First-principles data

Crystal  System  Theory  Calculated Eg [eV]  lab value
low quartz (silicon(IV) oxide)  +2.4% biaxial strain in the (0001) plane  GW (G0W0@PBEsol)  8.74  unstrained SiO2 (quartz, P3121): band gap = 9.0 eV (approximate)